{"formula": "Mg4Rh2PdAg", "sg": "R-3m, no. 166", "xc": "DFT (r2SCAN)", "reflectance (450 nm) [%]": 50, "reflectance (550 nm) [%]": 59, "reflectance (633 nm) [%]": 61, "reflectance (650 nm) [%]": 61}